Relaxed structures from a DFT study of the aqueous equilibrium [Ce(C6H5O7)(H2O)6] ⇌ [Ce(C6H5O7)(OH)(H2O)4]⁻ + H2O + H⁺; ligand, in any protonation state: citrate

They can include metastable forms and fragments. Learned potentials proposed many of the starting structures.

A dissolved species with 12 outer waters (6 C, 1 Ce, 41 H and 25 O atoms, doublet), relaxed in B3LYP-D4 in a continuum of water:
73
pbc="F F F"
Ce -0.336 0.661 0.853
O 0.75 -1.067 -0.674
C 1.9 -1.769 -0.19
C 3.147 -0.836 -0.144
C 2.93 0.378 0.752
O 2.041 1.22 0.384
O 3.57 0.483 1.826
C 2.157 -2.985 -1.086
C 2.219 -2.684 -2.588
O 1.692 -1.594 -3.003
O 2.732 -3.541 -3.341
C 1.545 -2.136 1.268
O 0.816 -1.28 1.855
O 2.001 -3.168 1.803
H 3.356 -0.492 -1.166
H 4.005 -1.419 0.216
H 1.331 -3.706 -0.956
H 3.079 -3.499 -0.785
O 1.132 1.217 3.186
O -1.919 0.545 2.985
O -2.677 1.287 -0.046
O -0.538 3.24 1.316
O -1.995 -1.324 0.761
O -0.198 1.58 -1.624
H -1.387 3.355 1.813
H 1.152 2.184 3.38
H -2.624 -0.083 2.762
H -1.837 -2.101 1.35
H 0.689 1.473 -2.048
H -3.409 0.803 0.362
H -2.086 -1.684 -0.155
H 0.88 -1.001 -1.653
H 2.043 1.005 2.888
H -0.631 3.728 0.464
H -0.806 1.076 -2.22
H -3.016 2.195 -0.249
H -1.424 0.136 3.738
O 0.136 -1.037 -5.102
H 0.786 -1.258 -4.384
H 0.569 -0.348 -5.63
O 1.175 3.962 3.315
H 0.656 4.407 4.002
H 0.564 3.878 2.544
O 0.419 -3.228 4.17
H 0.293 -2.287 4.422
H 1.064 -3.203 3.426
O -2.186 -2.208 -1.812
H -2.056 -1.414 -2.385
H -3.057 -2.556 -2.057
O -3.468 3.815 -0.662
H -4.04 3.848 -1.444
H -2.579 4.099 -0.98
O -0.162 -0.509 4.797
H -0.184 -0.233 5.726
H 0.451 0.122 4.339
O -0.83 4.169 -1.244
H -0.274 4.801 -1.722
H -0.553 3.26 -1.534
O 2.164 1.168 -2.975
H 2.068 1.479 -3.887
H 2.134 0.19 -3.038
O -2.756 3.171 2.882
H -2.532 2.231 3.074
H -2.647 3.637 3.725
O -1.668 0.022 -3.337
H -1.061 -0.303 -4.052
H -2.426 0.419 -3.792
O -1.695 -3.497 2.412
H -2.506 -3.671 2.912
H -0.98 -3.423 3.094
O 1.705 -3.478 -5.927
H 2.111 -3.487 -5.027
H 1.079 -2.733 -5.883

A dissolved species (6 C, 1 Ce, 12 H and 11 O atoms, charge -1, doublet), relaxed in B3LYP-D4 in a continuum of water:
30
pbc="F F F"
Ce 0.146 1.708 -0.288
O -0.924 -0.593 -0.084
C 0.014 -1.678 -0.097
C 0.216 -2.098 -1.555
C 0.694 -1.01 -2.524
O 0.808 0.193 -2.111
O 0.944 -1.362 -3.698
C -0.568 -2.83 0.745
C -0.925 -2.416 2.182
O -0.71 -3.216 3.117
O -1.463 -1.263 2.33
C 1.379 -1.236 0.519
O 1.51 -0.006 0.821
O 2.257 -2.106 0.673
H 0.93 -2.934 -1.607
H -0.742 -2.48 -1.945
H -1.5 -3.17 0.263
H 0.129 -3.677 0.762
O -1.895 2.372 -0.931
O 1.14 3.787 0.981
O -0.723 1.5 2.208
O 1.456 3.19 -2.013
H -1.528 1.997 2.421
H 0.892 4.663 0.645
H -2.761 1.946 -0.99
H 1.222 4.131 -2.061
H -0.936 0.565 2.413
H -1.346 -0.642 0.823
H 1.368 2.859 -2.921
H 0.914 3.806 1.925

A dissolved species (6 C, 1 Ce, 14 H and 12 O atoms, charge -1, doublet), relaxed in B3LYP-D4 in a continuum of water:
33
pbc="F F F"
Ce -0.002 0.539 -1.358
O 0.672 0.02 1.005
C 0.262 -1.274 1.468
C 0.07 -1.194 2.995
C -0.902 -0.089 3.437
O -1.642 -0.291 4.422
O -0.867 1.009 2.776
C 1.361 -2.275 1.095
C 1.722 -2.398 -0.391
O 1.268 -1.54 -1.224
O 2.475 -3.339 -0.717
C -1.083 -1.697 0.795
O -1.511 -0.969 -0.16
O -1.647 -2.723 1.215
H -0.261 -2.162 3.388
H 1.049 -0.964 3.45
H 2.285 -1.982 1.621
H 1.093 -3.275 1.464
O 0.337 2.594 -2.665
O -2.167 0.442 -2.802
O -1.492 2.073 0.169
O 0.868 0.383 -3.948
O 2.029 2.176 -0.76
H 0.188 0.66 1.609
H -0.397 3.213 -2.783
H -2.342 1.225 -3.349
H -2.983 0.293 -2.3
H -1.443 1.776 1.102
H -1.253 3.013 0.184
H 0.188 0.045 -4.55
H 0.666 1.351 -3.823
H 1.913 2.644 0.081
H 1.547 2.716 -1.446

A dissolved species (6 C, 1 Ce, 12 H and 11 O atoms, charge -1, doublet), relaxed in B3LYP-D4 in a continuum of water:
30
pbc="F F F"
Ce 0.175 1.672 -0.433
O -0.915 -0.617 -0.23
C 0.019 -1.685 -0.014
C 0.445 -2.208 -1.388
C 1.06 -1.183 -2.349
O 1.128 0.045 -1.998
O 1.467 -1.607 -3.451
C -0.68 -2.779 0.817
C -1.258 -2.26 2.143
O -1.833 -1.115 2.109
O -1.172 -2.971 3.166
C 1.269 -1.177 0.773
O 1.329 0.069 1.03
O 2.13 -2.016 1.099
H 1.164 -3.031 -1.268
H -0.439 -2.633 -1.89
H -1.524 -3.172 0.224
H 0.011 -3.608 1.008
O -1.744 2.38 -1.356
O 1.19 3.554 1.085
O -1.153 1.649 1.869
O 1.695 3.193 -1.963
H -1.383 0.73 2.121
H 1.236 4.457 0.733
H -2.673 2.112 -1.362
H 1.708 2.908 -2.891
H -1.996 2.128 1.859
H -1.477 -0.609 0.599
H 1.457 4.133 -1.992
H 0.761 3.639 1.951

A dissolved species (6 C, 1 Ce, 14 H and 12 O atoms, charge -1, doublet), relaxed in B3LYP-D4 in a continuum of water:
33
pbc="F F F"
Ce -1.067 0.634 1.422
O 0.369 -0.733 -0.25
C 1.571 -0.382 -0.946
C 1.691 1.157 -1.11
C 1.861 1.918 0.203
O 0.838 1.987 0.978
O 2.96 2.437 0.476
C 1.53 -1.046 -2.34
C 0.263 -0.719 -3.144
O 0.359 -0.463 -4.361
O -0.848 -0.765 -2.503
C 2.796 -0.895 -0.135
O 3.898 -0.923 -0.73
O 2.619 -1.214 1.076
H 2.55 1.369 -1.757
H 0.779 1.516 -1.609
H 2.416 -0.764 -2.917
H 1.548 -2.142 -2.205
O -2.113 -1.726 1.253
O -1.828 1.481 3.412
O -1.976 1.217 -0.945
O 0.654 -0.683 2.739
O -3.78 1.249 1.658
H 1.374 -0.923 2.076
H -4.337 0.456 1.697
H -1.598 -2.335 0.7
H -1.541 1.268 4.311
H -1.644 0.586 -1.626
H -3.018 -1.769 0.904
H 0.347 -1.52 3.119
H -3.429 1.372 2.573
H -0.303 -0.866 -0.982
H -2.941 1.225 -1.037

A dissolved species (6 C, 1 Ce, 14 H and 12 O atoms, charge -1, doublet), relaxed in B3LYP-D4 in a continuum of water:
33
pbc="F F F"
Ce -0.495 1.831 0.378
O -0.252 -0.665 -0.27
C 0.794 -1.43 0.338
C 0.304 -2.876 0.518
C -0.999 -2.992 1.319
O -1.889 -2.095 1.102
O -1.149 -3.951 2.104
C 2.056 -1.344 -0.568
C 1.665 -1.11 -2.03
O 1.653 0.103 -2.439
O 1.362 -2.091 -2.744
C 1.17 -0.793 1.708
O 0.781 0.406 1.906
O 1.856 -1.459 2.505
H 1.087 -3.481 0.991
H 0.112 -3.301 -0.481
H 2.698 -0.517 -0.238
H 2.626 -2.278 -0.475
O 1.87 2.045 -0.639
O -0.201 3.721 1.482
O -2.849 2.724 -0.386
O -2.256 0.565 1.831
O -0.758 1.461 -2.223
H -0.729 2.257 -2.776
H -3.177 0.783 1.619
H -3.068 3.624 -0.096
H 0.078 4.474 2.014
H 1.892 1.325 -1.339
H -1.091 -1.071 0.094
H 2.034 2.876 -1.109
H 0.05 0.945 -2.46
H -2.182 -0.409 1.711
H -2.993 2.724 -1.346

A dissolved species (6 C, 1 Ce, 10 H and 10 O atoms, charge -1, doublet), relaxed in B3LYP-D4 in a continuum of water:
27
pbc="F F F"
Ce 0.706 -1.983 0.767
O -0.724 0.032 0.089
C 0.035 1.24 -0.051
C -0.656 2.122 -1.107
C -0.843 1.421 -2.463
O -0.742 2.094 -3.51
O -1.132 0.173 -2.434
C 0.075 1.922 1.319
C 0.626 1.1 2.492
O 0.919 -0.134 2.319
O 0.751 1.686 3.588
C 1.493 0.928 -0.519
O 2.218 1.884 -0.845
O 1.858 -0.295 -0.524
H -0.104 3.059 -1.245
H -1.662 2.378 -0.732
H 0.657 2.853 1.257
H -0.953 2.214 1.591
O 0.026 -2.363 -1.727
O -1.688 -2.717 1.447
O 2.37 -3.353 1.286
H -1.063 -0.149 -0.836
H -0.316 -1.533 -2.124
H -0.654 -3.032 -1.902
H -1.984 -3.609 1.204
H -2.394 -2.122 1.144
H 3.184 -3.815 1.516

A dissolved species (6 C, 1 Ce, 12 H and 11 O atoms, charge -1, doublet), relaxed in B3LYP-D4 in a continuum of water:
30
pbc="F F F"
Ce -0.616 0.171 -1.544
O 0.324 -0.906 0.567
C 0.526 0.01 1.65
C 0.471 -0.772 2.977
C -0.798 -1.616 3.16
O -1.278 -2.166 2.113
O -1.272 -1.751 4.312
C 1.904 0.664 1.49
C 2.178 1.469 0.217
O 1.376 1.364 -0.772
O 3.206 2.18 0.198
C -0.587 1.105 1.63
O -1.337 1.144 0.599
O -0.669 1.88 2.6
H 0.59 -0.086 3.824
H 1.325 -1.471 2.994
H 2.099 1.317 2.353
H 2.665 -0.134 1.527
O -2.625 1.74 -2.139
O 1.306 -1.331 -2.49
O -0.374 0.908 -4.056
O -1.838 -1.706 -1.609
H -0.359 -1.554 0.924
H -3.185 1.463 -2.882
H -3.237 1.878 -1.398
H 1.081 -1.927 -3.222
H 2.104 -0.861 -2.781
H 0.062 0.283 -4.657
H -1.169 1.202 -4.527
H -1.872 -2.499 -1.059

A dissolved species (6 C, 1 Ce, 12 H and 11 O atoms, charge -1, doublet), relaxed in B3LYP-D4 in a continuum of water:
30
pbc="F F F"
Ce 0.133 1.686 -0.355
O -0.819 -0.667 -0.258
C 0.154 -1.684 0.016
C 0.726 -2.155 -1.324
C 1.366 -1.086 -2.219
O 1.286 0.145 -1.887
O 1.934 -1.483 -3.26
C -0.549 -2.834 0.763
C -1.26 -2.381 2.047
O -1.871 -1.255 1.999
O -1.239 -3.125 3.05
C 1.305 -1.122 0.911
O 1.3 0.129 1.146
O 2.159 -1.925 1.333
H 1.473 -2.944 -1.154
H -0.088 -2.615 -1.908
H -1.319 -3.256 0.094
H 0.167 -3.632 0.993
O -1.788 2.133 -1.412
O 0.568 3.939 0.927
O -1.263 1.55 1.893
O 1.666 3.221 -1.856
H -1.478 0.614 2.095
H 0.339 4.755 0.454
H -2.605 1.638 -1.558
H 1.756 2.898 -2.767
H -2.117 2.008 1.874
H -1.438 -0.702 0.529
H 1.406 4.152 -1.941
H 0.096 3.997 1.773

A dissolved species (6 C, 1 Ce, 14 H and 12 O atoms, charge -1, doublet), relaxed in B3LYP-D4 in a continuum of water:
33
pbc="F F F"
Ce 0.149 -1.496 -0.501
O 0.264 0.499 1.041
C -0.447 1.661 0.592
C -1.882 1.558 1.116
C -2.677 0.308 0.716
O -2.083 -0.654 0.124
O -3.892 0.289 1.014
C 0.269 2.906 1.151
C 1.761 2.968 0.786
O 2.272 4.071 0.501
O 2.41 1.863 0.829
C -0.465 1.731 -0.969
O -0.028 0.719 -1.603
O -0.918 2.765 -1.498
H -2.457 2.442 0.804
H -1.851 1.577 2.218
H 0.206 2.87 2.252
H -0.237 3.818 0.816
O -0.443 -3.585 0.36
O 1.396 -2.585 -2.541
O -1.544 -1.966 -2.462
O 1.256 -2.317 1.899
O 2.655 -0.579 -0.64
H -2.418 -1.723 -2.116
H 2.692 0.327 -0.264
H -1.352 -3.88 0.508
H 0.87 -1.802 2.624
H 2.339 -2.759 -2.388
H 1.031 -3.43 -2.849
H 1.22 0.797 1.086
H 2.952 -0.485 -1.558
H 0.578 -3.005 1.667
H -1.624 -2.9 -2.715

A dissolved species (6 C, 1 Ce, 18 H and 14 O atoms, charge -1, doublet), relaxed in B3LYP-D4 in a continuum of water:
39
pbc="F F F"
Ce -1.046 0.313 1.084
O 0.349 -0.536 -0.877
C 1.658 -0.243 -1.357
C 1.943 1.281 -1.291
C 1.821 1.877 0.108
O 0.637 1.988 0.587
O 2.849 2.226 0.724
C 1.742 -0.716 -2.825
C 0.622 -0.161 -3.723
O -0.547 -0.066 -3.206
O 0.89 0.128 -4.908
C 2.691 -1.016 -0.49
O 3.89 -0.944 -0.833
O 2.259 -1.661 0.517
H 2.951 1.464 -1.682
H 1.216 1.787 -1.942
H 2.717 -0.456 -3.252
H 1.649 -1.816 -2.847
O -2.655 -1.477 -0.047
O -1.49 1.748 2.93
O -1.922 1.451 -1.153
O 1.079 -0.234 2.55
O -3.563 1.309 1.409
O -0.33 -2.373 1.096
O -2.076 -0.805 3.322
H -1.902 0.102 3.668
H 1.642 -0.71 1.893
H 0.596 -2.206 0.78
H -4.169 0.67 1.814
H -2.74 -1.359 -1.006
H -0.904 2.47 3.192
H -1.513 1.081 -1.962
H -2.026 -2.214 0.07
H -1.437 -1.381 3.768
H 1.554 0.59 2.737
H -3.082 1.734 2.164
H -0.241 -2.79 1.965
H -0.236 -0.431 -1.687
H -2.879 1.376 -1.29

A dissolved species (6 C, 1 Ce, 14 H and 12 O atoms, charge -1, doublet), relaxed in B3LYP-D4 in a continuum of water:
33
pbc="F F F"
Ce 1.106 0.718 0.183
O -0.322 -0.772 -0.67
C -1.506 -1.058 0.012
C -1.261 -2.219 1.009
C -0.158 -2.028 2.059
O 0.68 -1.071 1.94
O -0.116 -2.86 2.997
C -2.597 -1.468 -0.989
C -2.962 -0.428 -2.057
O -3.674 -0.835 -3.016
O -2.575 0.774 -1.93
C -1.995 0.168 0.848
O -1.153 1.116 1.016
O -3.138 0.154 1.351
H -0.972 -3.107 0.42
H -2.186 -2.488 1.541
H -3.53 -1.731 -0.465
H -2.267 -2.382 -1.508
O 2.814 -1.088 -0.724
O 1.023 3.198 1.145
O 2.78 0.607 2.313
O 3.047 2.042 -1.118
O -0.097 1.884 -1.826
H 2.327 -0.2 2.626
H -1.001 1.47 -1.841
H 0.119 3.541 1.224
H 2.37 -1.906 -1
H 3.957 1.794 -0.891
H 1.492 3.85 0.601
H 3.345 -0.819 -1.49
H -0.244 2.841 -1.781
H 3.687 0.33 2.109
H 3.006 1.974 -2.086

A dissolved species with 12 outer waters (6 C, 1 Ce, 36 H and 23 O atoms, charge -1, doublet), relaxed in B3LYP-D4 in a continuum of water:
66
pbc="F F F"
Ce 0.461 1.51 -0.842
O -0.837 -0.664 -0.474
C -0.088 -1.849 -0.769
C -0.239 -2.154 -2.263
C 0.235 -1.099 -3.258
O 0.62 0.046 -2.82
O 0.22 -1.396 -4.467
C -0.654 -3.028 0.049
C -0.643 -2.771 1.551
O -0.236 -3.669 2.335
O -1.067 -1.637 1.937
C 1.414 -1.615 -0.409
O 1.742 -0.442 -0.045
O 2.205 -2.574 -0.507
H 0.285 -3.092 -2.498
H -1.306 -2.333 -2.47
H -1.705 -3.169 -0.252
H -0.108 -3.946 -0.189
O -1.56 2.353 -1.628
O 0.778 3.974 0.353
O -0.686 1.885 1.451
O 1.68 3.189 -2.396
H -1.648 1.746 1.297
H 0.292 4.5 -0.325
H -1.962 1.853 -2.366
H 1.043 3.93 -2.458
H -0.409 1.307 2.202
H -1.073 -0.736 0.49
H 1.723 2.79 -3.301
H 0.129 3.754 1.045
O -0.58 4.802 -1.887
H -1.197 5.514 -2.106
H -1.102 3.943 -1.878
O 2.914 0.931 2.945
H 1.975 0.652 3.013
H 2.956 1.588 2.213
O -2.848 0.484 -3.44
H -3.336 0.097 -2.674
H -3.539 0.812 -4.033
O 1.731 1.701 -4.669
H 1.078 1.936 -5.345
H 1.283 1.021 -4.102
O -3.177 1.666 0.312
H -3.834 2.354 0.494
H -2.61 2.013 -0.456
O 0.254 0.181 3.353
H -0.208 -0.608 2.965
H -0.033 0.235 4.276
O -0.218 -3.091 5.016
H -0.253 -3.266 4.042
H -0.986 -2.527 5.187
O -4.069 -0.494 -1.145
H -3.836 0.26 -0.549
H -5.037 -0.493 -1.187
O 0.669 -6.08 1.472
H -0.111 -6.611 1.254
H 0.307 -5.205 1.769
O 2.091 -5.331 -0.846
H 1.592 -5.636 -0.057
H 2.074 -4.351 -0.772
O 3.262 2.843 0.939
H 2.466 3.38 0.741
H 3.928 3.478 1.241
O 3.533 2.274 5.254
H 2.963 3.057 5.271
H 3.29 1.805 4.416

A dissolved species with 12 outer waters (6 C, 1 Ce, 36 H and 23 O atoms, charge -1, doublet), relaxed in B3LYP-D4 in a continuum of water:
66
pbc="F F F"
Ce 0.241 1.103 -1.125
O -1.012 -1.12 -0.957
C -0.169 -2.266 -0.79
C 0.076 -2.849 -2.179
C 0.741 -1.895 -3.174
O 0.938 -0.673 -2.847
O 1.058 -2.375 -4.286
C -0.864 -3.272 0.157
C -1.253 -2.611 1.482
O -0.816 -3.059 2.567
O -2.019 -1.59 1.394
C 1.193 -1.867 -0.151
O 1.336 -0.652 0.208
O 2.051 -2.757 -0.019
H 0.695 -3.754 -2.111
H -0.89 -3.154 -2.612
H -1.785 -3.622 -0.334
H -0.207 -4.13 0.332
O -1.788 1.809 -2.033
O 1.051 3.071 0.263
O -1.066 1.097 1.182
O 1.347 2.803 -2.749
H -1.859 1.646 0.964
H 0.337 3.758 0.233
H -2.322 1.239 -2.605
H 0.617 3.445 -2.909
H -1.403 0.195 1.356
H -1.622 -1.097 -0.176
H 1.462 2.313 -3.6
H 1.246 2.898 1.218
O 1.576 1.077 -4.844
H 1.33 0.375 -4.185
H 0.809 1.147 -5.433
O 0.307 -1.125 4.271
H -0.258 -0.318 4.254
H -0.17 -1.785 3.72
O 1.732 2.521 2.852
H 0.969 2.586 3.446
H 1.968 1.557 2.852
O 3.582 -2.681 2.259
H 3.154 -2.696 1.37
H 3.323 -1.8 2.599
O 1.537 -4.446 3.16
H 2.264 -3.839 2.902
H 0.717 -3.986 2.877
O -1.272 1.169 4.043
H -1.057 1.35 3.105
H -2.094 0.629 3.978
O -3.317 -0.646 3.612
H -4.166 -0.308 3.289
H -2.87 -1.026 2.813
O -2.931 2.753 0.144
H -2.641 2.383 -0.747
H -3.896 2.685 0.182
O -1.046 4.818 -0.078
H -1.795 4.221 0.138
H -1.029 4.796 -1.061
O 2.334 -0.151 2.731
H 1.615 -0.534 3.299
H 2.023 -0.309 1.81
O -1.015 4.217 -2.805
H -1.428 3.318 -2.626
H -1.498 4.606 -3.548
O 2.936 -1.221 -5.938
H 2.282 -1.68 -5.358
H 2.709 -0.285 -5.779

A dissolved species with 12 outer waters (6 C, 1 Ce, 38 H and 24 O atoms, charge -1, doublet), relaxed in B3LYP-D4 in a continuum of water:
69
pbc="F F F"
Ce -0.456 -1.248 -0.23
O -0.188 1.009 1.064
C -1.038 2.066 0.604
C -2.365 1.969 1.361
C -3.113 0.638 1.27
O -2.573 -0.355 0.694
O -4.252 0.588 1.8
C -0.352 3.415 0.894
C 1.096 3.528 0.41
O 1.543 4.656 0.109
O 1.798 2.454 0.398
C -1.293 1.919 -0.926
O -0.857 0.854 -1.484
O -1.909 2.823 -1.512
H -3.043 2.768 1.026
H -2.17 2.154 2.43
H -0.314 3.55 1.988
H -0.946 4.24 0.483
O -2.021 -2.926 -0.829
O 1.263 -3.335 -0.516
O 0.085 -1.771 -2.818
O -0.255 -2.024 2.189
O 2.083 -0.382 -0.366
H -0.586 -1.267 -3.342
H 2.16 0.589 -0.331
H -2.542 -3.293 -0.099
H -0.054 -1.286 2.82
H 2.053 -3.03 -0.989
H 0.778 -3.917 -1.151
H 0.738 1.349 0.888
H 2.446 -0.658 -1.247
H 0.444 -2.704 2.318
H -0.123 -2.721 -2.935
O 4.015 2.358 1.967
H 4.705 1.851 1.511
H 3.25 2.369 1.339
O -1.895 -0.155 -3.779
H -2.616 -0.728 -3.411
H -1.59 0.377 -3.002
O 3.458 -1.579 1.763
H 2.981 -1.181 1
H 2.974 -2.41 1.956
O 0.225 0.22 3.678
H -0.018 0.676 2.843
H 1.21 0.306 3.716
O 2.751 -1.222 -2.847
H 1.804 -1.475 -2.978
H 3.249 -2.052 -2.897
O 2.981 0.341 3.671
H 3.16 -0.404 3.045
H 3.324 1.123 3.185
O -3.69 -1.826 -2.572
H -3.081 -2.278 -1.909
H -4.009 -2.534 -3.151
O 4.186 5.059 0.899
H 3.274 4.954 0.542
H 4.331 4.209 1.359
O -0.488 -4.434 -2.255
H -1.204 -3.988 -1.69
H -0.809 -5.312 -2.505
O -2.67 1.416 -5.895
H -2.226 1.042 -6.67
H -2.386 0.841 -5.142
O -5.383 2.787 2.934
H -4.966 1.987 2.52
H -6.258 2.489 3.222
O 1.809 -3.838 2.079
H 1.644 -3.893 1.106
H 1.918 -4.746 2.399

A dissolved species with 12 outer waters (6 C, 1 Ce, 38 H and 24 O atoms, charge -1, doublet), relaxed in B3LYP-D4 in a continuum of water:
69
pbc="F F F"
Ce -0.192 -1.398 -0.182
O 0.061 0.677 1.34
C -0.757 1.816 1.041
C -2.151 1.575 1.648
C -2.88 0.357 1.079
O -2.267 -0.768 1.116
O -4.032 0.497 0.613
C -0.089 3.063 1.633
C 1.344 3.276 1.14
O 1.793 4.449 1.077
O 2.036 2.246 0.85
C -0.912 1.939 -0.503
O -0.888 0.838 -1.144
O -1.091 3.064 -1.004
H -2.768 2.472 1.505
H -2.017 1.414 2.73
H -0.034 2.938 2.728
H -0.69 3.957 1.433
O -0.614 -3.519 0.785
O 1.01 -2.691 -2.068
O -2.003 -1.915 -1.911
O 1.435 -2.153 1.843
O 2.077 -0.196 -0.79
H -2.944 -1.887 -1.605
H 2.151 0.719 -0.463
H -1.501 -3.565 1.18
H 1.245 -1.597 2.638
H 1.351 -2.046 -2.728
H 0.372 -3.271 -2.541
H 0.988 1.016 1.2
H 2.125 -0.15 -1.771
H 0.802 -2.907 1.852
H -1.855 -2.792 -2.329
O 1.044 -0.244 3.803
H 1.925 0.15 3.592
H 0.457 0.183 3.147
O -3.583 -3.124 1.368
H -3.157 -2.229 1.344
H -4.09 -3.144 2.192
O -1.254 3.374 -3.754
H -1.057 2.457 -4.034
H -1.221 3.301 -2.771
O -1.067 -4.294 -2.921
H -0.949 -4.932 -2.163
H -1.23 -4.823 -3.715
O -0.667 -5.681 -0.672
H 0.209 -6.094 -0.634
H -0.602 -4.852 -0.083
O 4.113 -1.607 1.565
H 3.196 -1.963 1.632
H 4.648 -2.184 2.129
O 4.449 4.661 0.42
H 4.774 3.756 0.307
H 3.493 4.552 0.649
O 3.455 0.8 2.847
H 3.763 -0.008 2.377
H 3.056 1.36 2.149
O 1.85 -0.506 -3.511
H 2.463 -0.358 -4.246
H 0.991 -0.076 -3.759
O -4.578 -1.744 -0.932
H -4.475 -2.432 -0.245
H -4.455 -0.91 -0.413
O -0.601 0.602 -3.817
H -1.255 -0.044 -4.127
H -0.771 0.695 -2.842
O 0.281 6.658 1.641
H 0.818 5.852 1.442
H 0.922 7.384 1.646

A dissolved species with 12 outer waters (6 C, 1 Ce, 40 H and 25 O atoms, charge -1, doublet), relaxed in B3LYP-D4 in a continuum of water:
72
pbc="F F F"
Ce 0.174 -0.827 -0.458
O -0.007 0.705 1.542
C -0.774 1.909 1.4
C -2.233 1.583 1.737
C -2.899 0.512 0.873
O -2.216 -0.164 0.057
O -4.142 0.343 1.036
C -0.217 2.96 2.379
C 1.277 3.237 2.205
O 1.689 4.422 2.285
O 2.04 2.237 2.002
C -0.7 2.428 -0.069
O -0.232 1.626 -0.934
O -1.133 3.573 -0.317
H -2.839 2.498 1.681
H -2.281 1.235 2.782
H -0.352 2.57 3.402
H -0.787 3.891 2.299
O -0.9 -2.619 0.791
O 1.068 -3.275 -1.331
O -1.466 -1.613 -2.401
O 2.021 -1.726 1.273
O 2.406 0.653 -0.414
H -2.055 -2.276 -1.958
H 2.634 1.189 0.365
H -1.463 -2.2 1.459
H 2.398 -1.12 1.957
H 2.026 -3.323 -1.094
H 0.626 -3.926 -0.764
H 0.916 1.013 1.744
H 3.226 0.291 -0.803
H 1.674 -2.519 1.751
H -0.954 -2.128 -3.062
O 1.356 -0.565 -2.871
H 1.098 -1.3 -3.463
H 0.953 0.254 -3.258
O 0.771 -3.946 2.255
H 0.06 -3.52 1.662
H 1.075 -4.73 1.775
O 0.407 -2.963 -3.923
H 0.729 -3.348 -3.074
H 0.493 -3.645 -4.604
O 4.076 -0.738 -2.181
H 4.06 -1.563 -1.648
H 3.171 -0.687 -2.562
O 4.379 4.811 1.994
H 4.778 3.934 1.896
H 3.41 4.63 2.096
O 3.128 -0.032 3.125
H 2.788 -0.196 4.018
H 2.771 0.849 2.876
O -2.445 0.468 -3.904
H -2.713 0.102 -4.76
H -2.182 -0.314 -3.362
O -5.631 2.018 2.581
H -6.547 1.783 2.374
H -5.083 1.409 2.022
O -2.777 -3.382 -0.834
H -2.034 -3.176 -0.167
H -2.725 -4.329 -1.027
O -5.117 -1.997 -0.099
H -4.757 -1.159 0.278
H -4.323 -2.514 -0.352
O 0.041 1.713 -3.627
H -0.831 1.33 -3.878
H -0.065 1.874 -2.658
O 3.642 -2.926 -0.508
H 3.204 -2.465 0.255
H 4.228 -3.595 -0.125
O -0.032 5.98 0.662
H 0.6 5.587 1.301
H -0.483 5.189 0.3

A dissolved species with 12 outer waters (6 C, 1 Ce, 40 H and 25 O atoms, charge -1, doublet), relaxed in B3LYP-D4 in a continuum of water:
72
pbc="F F F"
Ce -0.086 -1.14 -0.892
O -0.157 0.789 0.778
C -0.82 1.99 0.344
C -2.308 1.859 0.683
C -3.024 0.607 0.175
O -2.37 -0.331 -0.369
O -4.27 0.569 0.354
C -0.196 3.176 1.099
C 1.315 3.304 0.912
O 1.828 4.453 0.884
O 1.995 2.231 0.828
C -0.654 2.161 -1.199
O -0.265 1.151 -1.857
O -0.941 3.269 -1.701
H -2.848 2.741 0.312
H -2.419 1.863 1.78
H -0.367 3.015 2.177
H -0.694 4.11 0.824
O -0.987 -3.145 0.063
O 0.663 -4.822 -1.189
O -1.769 -2.088 -2.705
O 1.411 -1.834 1.156
O 2.381 -0.081 -0.868
H -2.499 -2.555 -2.231
H 2.384 0.803 -0.458
H -1.896 -3.322 -0.239
H 1.917 -1.122 1.63
H 1.54 -4.482 -0.9
H 0.009 -4.24 -0.695
H 0.788 1.066 0.914
H 2.845 0.011 -1.73
H 0.85 -2.279 1.831
H -1.278 -2.794 -3.173
O 1.02 -1.384 -3.32
H 0.83 -2.327 -3.568
H 0.477 -0.852 -3.923
O 0.285 6.692 0.765
H 0.844 7.369 0.356
H 0.859 5.885 0.82
O 2.787 0.092 2.507
H 2.246 0.198 3.328
H 2.635 0.918 2.007
O -5.548 -1.692 -0.308
H -5.065 -0.845 -0.087
H -6.172 -1.452 -1.009
O 3.47 -0.166 -3.414
H 4.217 -0.782 -3.452
H 2.667 -0.722 -3.54
O 2.995 -3.567 -0.267
H 2.493 -2.941 0.311
H 3.539 -4.09 0.34
O -1.791 5.803 -0.928
H -1.507 4.888 -1.144
H -1.076 6.147 -0.348
O 1.109 0.353 4.679
H 0.282 0.065 4.209
H 1.251 -0.308 5.373
O -1.06 -0.361 3.199
H -0.961 -1.33 3.053
H -0.784 0.043 2.349
O -0.614 -3.015 2.577
H -0.858 -3.165 1.589
H -0.603 -3.878 3.013
O 0.187 -3.91 -3.644
H 0.408 -4.34 -2.767
H 0.411 -4.546 -4.339
O -3.638 -3.399 -1.189
H -4.372 -2.802 -0.884
H -4.069 -4.187 -1.55
O 4.569 4.556 0.877
H 3.582 4.482 0.872
H 4.877 3.638 0.92
